Calculated properties

With r2SCAN on HSE06 geometries, we obtain for a complex of a Mg-on-Al substitution and a Li-on-Al substitution in AlN (aluminum nitride) (charge -1, spin 1, about Cs symmetry, nucleus: Al with 4 N at 1.84 to 1.90 Å, 3.87 Å from the atom with the most spin, mean of 2 alike) (remark: the isotropic part lacks core polarization) an isotropic component of the aluminum-27 hyperfine interaction of -13.1 MHz and an axial part b of the aluminum-27 hyperfine interaction (A∥ = A_iso + 2b) of 0.43 MHz.